## ZrTiCu2Si4 (space group P4mm), neutral Ti vacancy, 32-atom cell
MS-B86bl results
average DOS within approximately ±0.4 eV of the Fermi level: 0.405 states/eV per atom

## Sr2MgAg4Ga3 (space group No. 115), neutral Ga vacancy defect (4-fold site), supercell size: 30 atoms
r2SCAN-L results
average DOS within approximately ±0.4 eV of the Fermi level: 0.504 states/eV per atom

## Cu5Zn6 (space group No. 71)
DFT (PBEsol) results
average DOS within approximately ±0.4 eV of the Fermi level: 0.271 states/eV per atom

## IrPt2Al3 (space group No. 139), neutral Ir-on-Pt antisite (next to 8 Al and 4 Ir), supercell size: 24 atoms
hybrid DFT (HSE06) results
average DOS within approximately ±0.4 eV of the Fermi level: 0.172 states/eV per atom